First-principles data

* HfSe2SnTe2, freestanding sheet, strained -3% along both in-plane axes: PBE mean distance to the nearest neighbour 2.739 Å, height between the outermost atoms 3.519 Å, shortest distance from Sn to its first shell of neighbours 2.758 Å, longest distance from Sn to its first shell of neighbours 2.948 Å
* InGa2AlSb4 (P1), P1 order with 56% unlike pairs: r2SCAN computed band gap 0.20 eV
* orthorhombic silicon disulfide, at p = 4 GPa: PBE+D3(BJ) longest distance from Si to its first shell of neighbours 2.124 Å, change in volume -15.42 %
* Pb2Sn2SeSTe2 (Pm): PBE computed smallest direct gap 0.277 eV